Calculated properties

Formula, Space group, System, Theory, Remark, Result
VSe2, -, sheet, PW91, doubtful, magnetic moment 0.22 μB/atom
rhombohedral FeCdC₂O₆, "R3̄, No. 148", -, PET-OMat-S (machine-learned potential), -, lowest optical-branch frequency at the BZ center (negative for an imaginary mode) 121.6 cm-1